compound	symmetry	system	theory	remark	result
monocation [Cu(NH3)(H2O)2]⁺ in water solution	-	T-shaped, singlet	ωB97M-V/SMD//B3LYP-D4 with 12 explicit outer waters	-	total IAO charge on the outer water molecules 0.20 e
In-Ga-Zn oxide (amorphous, 1:3:2 metal atomic ratio)	-	O atom (bonded to 1 In, 1 Ga and 1 Zn; 3.69 Å from the defect) at interstitial H (charge -1; as a hydroxyl; nearest metals Zn at 2.2 Å, Ga at 2.5 Å, Ga at 2.7 Å, In at 2.8 Å and Ga at 3.0 Å)	r2SCAN	such values missed their lab check; a learned potential made the glass; it may ionize in a larger cell; metals trap two of the electrons, and in HSE06 such forms are almost never as stable as charge +1; includes a lasting rearrangement of the glass	NQCC C_Q for ¹⁷O 2.51 MHz; EFG asymmetry parameter η 0.76
wurtzite ZnO	-	zinc-site gold, charge +2, spin 1/2, about Cs symmetry, nucleus: Zn with 4 O at 1.94 to 2.01 Å, 2.01 Å from the atom with the most spin, mean of 2 alike	DD-PBE0 on HSE06 geometries	-	quadrupole coupling constant of ⁶⁷Zn 16.3 MHz; integrated spin magnetization in the atom's Voronoi volume 0.009 electrons
amorphous Ga2O3	-	Ga atom (neighbours O at 1.94, 1.95, 1.95 and 2.05 Å; H at 1.62 Å; nearest metal Ga at 2.93 Å; 1.62 Å from the defect) at an O vacancy holding one H (charge -1; as H on metal; the missing O was bonded to 3 Ga; nearest metals Ga at 1.6 Å, Ga at 1.9 Å, Ga at 2.4 Å, Ga at 3.2 Å and Ga at 3.5 Å)	r2SCAN ΔSCF	not checked against measurements; a learned potential made the glass; metals trap two of the electrons, and in HSE06 such forms are almost never as stable as charge +1; without the cell's charged background, about 0.2 eV higher per unit of positive charge	Ga 2p XPS binding energy shift vs. the mean over Ga atoms in the defect-free film 0.16 eV
uncovered (111) face of CoSi2 with a terminal silicon–cobalt–silicon trilayer	-	Si atom (in C4H12NSi; bonded to 2 H and N, and to Co of the surface) of reacted SiH3(NEt2) (split into C4H12NSi (on Co and Si) and H (on Co and Si)), at a coverage of 0.91/nm²	PBEsol ΔSCF on r2SCAN+rVV10 geometries	its lab check passed, but had no case like this; other products may be lower	binding energy E_b of the silicon 2p3/2 level with respect to the Fermi energy after calibration to one experimental line 100.19 eV; Si 2p3/2 relative binding energy (substrate line set to zero) 0.62 eV
bare TiSi2 (C54) (001)	-	HfCl4 adsorbed on a full inhibitor layer of ethanol (bound by EtOH → C2H5O* + H*; 5.1 per nm²), less one molecule per cell,, supercell area of 1.57 nm²	r2SCAN+rVV10	not checked against measurements; the slab has a lower form	ΔE_ads for the molecularly adsorbed state (negative = stable) -0.57 eV
CoPtO2	R-3m	structure optimized with r2SCAN	HSE06 + Boltzmann transport with a constant relaxation time	the same calculation in r2SCAN missed its lab check on Hall coefficients for a constant mean free path; the mean Hall coefficient's sign depends on the scattering that is assumed; may not be converged; so anisotropic that a polycrystal's value can lie far from the mean; numerically unsure, as it hardly conducts in one direction	ordinary R_H at 295 K (H ∥ a, low-field limit, negative if electron-like) 0.672 ×10⁻¹⁰ m³/C; normal Hall coefficient at 295 K in a weak magnetic field parallel to c (negative for n-type conduction) -3.08 ×10⁻¹⁰ m³/C; direction-averaged ordinary low-field Hall coefficient R_H at 295 K (negative for electrons) -0.580 ×10⁻¹⁰ m³/C
amorphous InGaZnO4 of low density (5.53 g/cm³)	-	In atom (bonded to 5 O; 2.84 Å from the defect) at interstitial H (charge -1; as a hydroxyl; nearest metals Ga at 2.4 Å, In at 2.6 Å, In at 2.8 Å, Ga at 2.8 Å and In at 2.8 Å)	r2SCAN	not checked against measurements; a learned potential made the glass; the structure isn't a minimum in HSE06; metals trap two of the electrons, and in HSE06 such forms are almost never as stable as charge +1; includes a lasting rearrangement of the glass; without the cell's charged background, about 0.2 eV higher per unit of positive charge; with the core hole its sign may differ	initial-state In 1s core-level binding energy shift relative to the In average in the defect-free film 0.11 eV; In 1s binding energy shift in the initial-state approximation, relative to the same atom without the defect 0.19 eV
ion-pair production in the gas phase (e + Mo(CO)(PF3) → CO⁺ + Mo(PF3)⁻ + e)	-	-	r2SCAN-D4//ωB97X-D3(BJ)	not checked against measurements; a ground state's spin is unsure	0 K thermochemical limit for the reaction 15.06 eV
Fe	Im-3m	under uniaxial tension along [111], all other stress components relaxed	RPBE	the same calculation in PBEsol missed its lab check; functionals differ widely for this metal; in PBEsol an instability sets in before the peak	ideal tensile strength σ_ideal at the first Cauchy stress maximum 24.6 GPa
wurtzite GaN	P63mc	Ta on Ga's site	r2SCAN with HSE06 band edges	a further charge may be stable	highest stable defect charge state 2 e; lowest stable charge state 0.00 e
rutile MgF2	P4_2/mnm	fluorine-site phosphorus	DD-RSH-CAM	-	full width at half maximum of the emission band at room temperature for electron capture at charge +3 0.92 eV
clean tungsten (110) surface	-	reaction Hf(NMe2)4 → C8H23HfN4* + H* (by C-H scission; Hf(NMe2)4 = tetrakis(dimethylamido)hafnium) at a full inhibitor layer of 1,3-diisopropylimidazol-2-ylidene (bound by IiPr → C9H15N2* + ½ H2; 1.3 per nm²), less one molecule per cell,, supercell area of 1.48 nm²	rev-vdW-DF2//r2SCAN+rVV10	not checked against measurements; an unconfirmed saddle; its electronic state is in doubt	apparent barrier (transition state vs. separated reactants) -2.03 eV; activation energy from the adsorbed state 0.34 eV; ΔE_TS = E_TS(with inhibitor) − E_TS(without inhibitor), best site on each surface 1.01 eV
the gas-phase reaction SiH2Me2 → SiMe2 + H2	-	-	r2SCAN-D4//PBE0-D3(BJ)	the same calculation in ωB97M-V missed its lab check	enthalpy of activation at 298 K (one step) 260.4 kJ/mol
amorphous Al2O3 surface with an OH density of 7.2 nm⁻²	-	reaction C5H9O2* + H2 → tBuCOOH + H* at a full inhibitor layer of pivalic acid (bound by tBuCOOH + OH* → C5H9O2* + H2O; 3.6 per nm²), supercell area of 1.11 nm²	ωB97M-V//r2SCAN+rVV10	r2SCAN+rVV10 missed its lab check on layers' densities and losses; a higher saddle may lie on the way; one patch of a glass that a learned potential made; the slab has a lower form	activation energy from the adsorbed state 1.23 eV; apparent barrier (transition state vs. separated reactants) 1.18 eV
In-Ga-Zn oxide (amorphous, 1:4:1 metal atomic ratio)	-	Zn atom (bonded to 3 O; to 4 O without the defect; 3.89 Å from the defect) at an O vacancy holding two H (charge 0; as two H on metals; the missing O was bonded to 1 In and 2 Ga; nearest metals Ga at 2.1 Å, Ga at 2.4 Å, In at 2.5 Å, Ga at 2.9 Å and Ga at 3.3 Å)	r2SCAN	such values missed their lab check; a learned potential made the glass	C_Q(⁶⁷Zn) 40.7 MHz; EFG asymmetry parameter η 0.74
gas-phase dissociative ionization e⁻ + SnMe2Br → SnMe2 + Br⁺ + 2 e⁻	-	-	B2GP-PLYP-D3(BJ)//ωB97X-D3(BJ)	not checked against measurements	0 K thermochemical limit for the reaction 14.11 eV
zinc- and silicon-codoped wurtzite AlN, with 8.33% and 8.33% of cation sites occupied, respectively	-	biaxially strained (-1%) (0001) film, single Al40Zn4Si4N48 SQS, coherent polarization reversal through the layered hexagonal phase	LDA	not checked against measurements	polarization reversal barrier 503.3 meV per formula unit; reaction energy of polarization switching, E_final − E_initial, without dopant rearrangement 0.6 meV per formula unit; half the switched polarization along c 142.7 μC cm⁻²
bare Ru(0001) versus amorphous SiO2 with 4.1 OH per nm²	-	initial uptake of (1-ethyl-1,4-cyclohexadiene)(ethylbenzene)ruthenium after the inhibitor acetic acid (100 Pa; a full layer wherever it stays), precursor at 10 Pa	transition-state theory on optB88-vdW//r2SCAN+rVV10 (no better than guessing on published processes)	r2SCAN+rVV10 missed its lab check on sticking probabilities; first steps on ideal surfaces, not a film's selectivity; one patch of a glass that a learned potential made; the reference surface relaxed to a lower form; the slab has a lower form; this approach missed its lab check on selectivity; uptake on Ru(0001) is rough; uptake on SiO2 is rough	log10 of the relative uptake rate on Ru(0001) versus SiO2 at 150 °C -11.7
amorphous In-Zn-O with In:Zn = 1:1	-	O atom (bonded to 4 In; 3.32 Å from the defect) at interstitial H (charge +1; as a hydroxyl; nearest metals Zn at 2.4 Å, In at 2.5 Å, Zn at 2.6 Å, In at 2.7 Å and Zn at 2.7 Å)	LAK on r2SCAN geometries	such values missed their lab check; a learned potential made the glass; includes a lasting rearrangement of the glass	NQCC C_Q for ¹⁷O -1.49 MHz
α-AlF3(01-12) at its fivefold-coordinated site	-	reaction Al* + 3 F* + CH4(g) → Al vacancy + AlF2(CH3)(g) + HF(g) at a top Al atom (originally bonded to 5 F), cell area 1.92 nm²	r2SCAN+rVV10	this method missed its lab check on which materials etch	overall reaction energy per atom removed 7.46 eV
A-type La2O3	-	lanthanum-site manganese, most favourable atomic arrangement for each defect charge	r2SCAN	the supercell may bias an open shell's anisotropy; not checked against measurements	dE_f/dε_∥ ((001) biaxial strain, tension positive, charge state +2, E_F = E_VBM) 224 meV/%; strain derivative of the defect formation energy under uniaxial tension along [100], charge state +2, Fermi level at the VBM 43 meV/%
the gas-phase ion-pair formation e⁻ + SnH2(CO) → SnH(CO)⁺ + H⁻ + e⁻	-	-	CCSD(T)//ωB97X-D3(BJ)	not checked against measurements	0 K thermochemical limit for the reaction 8.89 eV
c-Si	-	substitutional silver atom, charge -1, spin 1, about C3v symmetry, nucleus: Si with 4 Si at 2.32 to 2.36 Å, 3.82 Å from the atom with the most spin, mean of 3 alike	DD-PBE0 on HSE06 geometries	the ground state is unsure; the isotropic part lacks core polarization	²⁹Si Fermi contact term -5.43 MHz; anisotropic ²⁹Si hyperfine constant b (A∥ = a + 2b) -1.19 MHz